Calculated properties

Calculations on FrScTe2 (space group P63/mmc) with HSE06 yield a bulk modulus of 31 GPa.
Calculations on ZrAuZn4 (space group P6/mmm) with SevenNet-0 (machine-learned potential) yield a bulk modulus of 114 GPa.